Simulation summary

| Crystal | Space group | Functional | Remark | Maximum zone-center phonon frequency (no LO-TO splitting) [1/cm] |
|---|---|---|---|---|
| BaMgGeO4 | I-4 | r2SCAN | without LO-TO splitting | 794 |